Simulation summary

α-cristobalite SiO2(101) with 4.9 single silanols per nm², band of the symmetric N-C stretch of CH3 bonded to N (mixed with the rock of CH3 bonded to N; Si-N stretch of N bonded to two C and Si; the higher in wavenumber of 2 such; one mode per cell) at the reacting site after the step Hf-O-H* + SiH(NMe2)3 → Hf-O-SiH(NMe2)2* + HNMe2 (earlier: HfCl4 binds at O-H and loses Cl as HCl, then H2O replaces the grafted group's Cl with OH, releasing HCl (three times)), 1.6 nm² cell
functional: DFT-PBEsol
remark: not checked against measurements; the product may have lower forms
infrared intensity (per cell, field normal to the surface): 25 km/mol

β-Si<sub>3</sub>N<sub>4</sub>(0001) with NH<sub>2</sub> and NH coverages of 6.0 and 6.0 nm⁻², band of the Mo-C stretch of C bonded to Mo and O (the higher in wavenumber of 2 such; one mode per cell) at the reacting site after the step Mo(CO)6 → Mo(CO)5* + CO, 1.5 nm² cell
functional: DFT-PBEsol
remark: not checked against measurements; the product may have lower forms
infrared intensity (per cell, field normal to the surface): 0.0 km/mol